[DFT (PBEsol)] clean Ir(111) surface, band of the symmetric Pt-C stretch of CH3 bonded to Pt (one mode per cell) at the reacting site after the step Pt(MeCp)Me3 → C9H15Pt* + H* (Pt(MeCp)Me3 dissociates at a C-H bond of the ring's methyl), cell area 1.0 nm² (remark: not checked against measurements; the product may have lower forms): out-of-plane IR intensity per cell = 2.0 km/mol
[r²SCAN with semicore states] amorphous oxide with a metal composition of In:Ga:Zn = 1:3:6, O atom (bonded to 1 Ga and 3 Zn at 1.87 to 2.11 Å), pristine structure from quench run 7 (remark: such values missed their lab check; a learned potential made the glass): NQCC C_Q for ¹⁷O = 2.70 MHz